Computed values

DFT-PBEsol predicts that the (10-10) C3 Hf2 Zr1 surface (P-3m1, trigonal) (11.3 Å film) has a DOS within ~0.2 eV of EF of 0.482 states/eV per atom.

When MoTe2 (P63/mmc) is measured, the ionisation energy is 4.9 eV ((0001) face, photoemission). DFT (LDA) gives a two-dimensional (2D) nanosheet of 2H-MoTe2 (4 layers) an ionization energy of 4.96 eV.

revPBE gives Nb substituting for Hf in Sr2HfTiO6 (I4/m) (1 in 4) (remark: doubtful: the moment doesn't fit the electron count, so bands are partly filled on this k-mesh) a net spin magnetization integrated over the cell of 0.543 μB and a maximum local spin moment of 0.115 μB.

AM05 gives Ga at the Pb position in Ge2 Pb1 Si1 (P-4m2, tetragonal) (12.5% Ga) (remark: doubtful) a DOS within ~0.4 eV of EF of 0.154 states/eV per atom.

HSE06@PBE predicts that the (0 1 0) Ge2 N4 Si1 surface (P21/m, monoclinic) (7.6 Å film) has a computed Eg (direct) of 2.173 eV.

DFT-PBE predicts that Al1 As2 Ga1 (P4/mmm, tetragonal) has an average volume per atom of 19.1 Å³ per atom.

rigid-ion Morse (force field) predicts that Ge2 Mg1 O5 (P-1, triclinic) has an incompressibility of 93 GPa.

DFT-PBEsol gives a neutral Te-site vacancy in a sheet of Pt1 S1 Se2 Sn1 Te1 (36-atom cell) (remark: doubtful) an EA of 4.69 eV.

PBE+D3(BJ) gives Bi4 S6 Sb4 Se1 Te5 (Pm, monoclinic) an E_form of -0.25 eV/atom.

DFT (r2SCAN) predicts that a neutral C-site vacancy in C1 In1 (Fm-3m, cubic) (32-atom cell, In-rich) has an E_form of -0.73 eV.

DFT-PBEsol predicts that As at the Pb position (next to 1 C) in a sheet of C3 Pb3 Si2 (8.33% As) (remark: doubtful) has a WF of 3.93 eV.

r2SCAN+D3(BJ)-ATM gives Cd2 Mg1 O6 Zn3 (C2, monoclinic) a directional harmonic mean hole mass ⟨1/mh*⟩⁻¹ of 0.586 mₑ.